Simulation summary

tetragonal tristrontium silicate in No. 130 | an estimate of Ce³⁺'s light (r2SCAN+U ΔSCF and a learned potential's force constants) | estimated Ce³⁺ Stokes shift 0.36 eV | estimated FWHM of each of the two Ce³⁺ emission bands at room temperature 245 meV
tetragonal Mg15Zn16SnS32 in No. 119 | r2SCANh | magnetic moment 0.00 μ_B/atom
tetragonal AgCu2PSe4 in No. 121, (0 0 1) facet | r2SCAN | E_vac − E_VBM 5.04 eV
hexagonal KAg2In3 in No. 191, (10-10) facet | r2SCAN (remark: perhaps lowered by a distortion) | surface energy σ 0.47 J m⁻²